DFT-PBEsol predicts that NaBe4P3 (space group R-3m) has a mean electron mass of 0.35 electron masses.

DFT-HSE06 gives NbRuMo2 (space group F-43m, cubic) a volume of 15.4 Å³ per atom.

DFT-PBEsol predicts that Mg4ZnO5 (space group R-3m) (+1.6% biaxial strain in the (0001) plane) has a calculated band gap of 3.25 eV.

WC predicts that ordered Mg0.5Zn0.5BeS2 (space group P-42m, tetragonal) (under biaxial strain of +2% in the (001) plane) has a calculated band gap of 3.09 eV.